Formula	Symmetry	Method	Remark	Result
C1 Ge3 Pb4	P-4m2	HSE12	-	density of states within about 0.2 eV of the Fermi level 0.190 states/eV per atom
FePt5	Cmmm	r²SCAN	without LO-TO splitting	top optical phonon 200 cm⁻¹